optB88-vdW gives LaAgTe2 (R-3m, #166) a Debye temperature (elastic) of 151.4 K.
r²SCAN+D3(BJ)-ATM+SOC predicts that Al2GaB2As5 (R3m, #160) has a computed minimum direct energy gap of 0.523 eV.